First-principles data

Ta3Nb2VAs3P3 in C2, Ge substituting for As (next to 2 Nb and 4 Ta), 16.7% Ge
functional: r2SCAN meta-GGA
calculated ε(lowest unoccupied) − ε(highest occupied): 0.000 eV

ZrWMoS6, neutral S vacancy (next to 2 Mo and 1 W) in a sheet, 27-atom cell
functional: HISS
calculated ε(lowest unoccupied) − ε(highest occupied): 0.567 eV

SiO2 in Pmma, N substituting for O (site 2 of 4), 1 in 24
functional: evGW@r2SCAN
calculated ε(lowest unoccupied) − ε(highest occupied): 6.076 eV

monoclinic Ba$_{2}$Cd$_{2}$Sb$_{3}$ in C2/m, neutral Cd vacancy defect (VCd) (site 2 of 2), 28 atoms/cell
functional: rev-vdW-DF2
calculated ε(lowest unoccupied) − ε(highest occupied): 0.000 eV

Pb4SnSeTe4 in R-3m, In substituting for Sn, 1 in 4
functional: r2SCAN+rVV10
calculated ε(lowest unoccupied) − ε(highest occupied): 0.000 eV

rhombohedral GeAs$_{2}$Te$_{4}$ in R$\bar{3}$m, substitutional vanadium on the Te site (3-fold site), site fraction 1/16
functional: DFT-LDA
remark: doubtful: the moment doesn't fit the electron count, so bands are partly filled on this k-mesh
calculated ε(lowest unoccupied) − ε(highest occupied): 0.000 eV

SrMnSn in P4/nmm, neutral Sn vacancy, 24-atom cell
functional: r2SCANh
calculated ε(lowest unoccupied) − ε(highest occupied): 0.000 eV
maximum spin magnetic moment on a single atom: 4.591 μ_B

triclinic In$_{2}$S$_{3}$ in P1, substitutional Sb on the S site (SbS) (site 2 of 3), site fraction 1/21
functional: HSE06+D3(BJ)
calculated ε(lowest unoccupied) − ε(highest occupied): 0.745 eV
total magnetic moment per cell: 1 μ_B
maximum spin magnetic moment on a single atom: 0.311 μ_B

HgAsP in P3m1, Sn substituting for P, 1 in 9
functional: r2SCAN+D3(BJ)
calculated ε(lowest unoccupied) − ε(highest occupied): 0.000 eV

HfSn3Se8 in P-1
functional: HSE06+D3(BJ)
calculated ε(lowest unoccupied) − ε(highest occupied): 0.050 eV

monoclinic In$_{5}$N$_{2}$P$_{3}$ in Cm
functional: HSE06 hybrid DFT
calculated ε(lowest unoccupied) − ε(highest occupied): 0.000 eV

monoclinic Zr$_{2}$Co$_{12}$GaSi$_{6}$ in Pm, large pair separation
functional: SCAN+rVV10
calculated ε(lowest unoccupied) − ε(highest occupied): 0.000 eV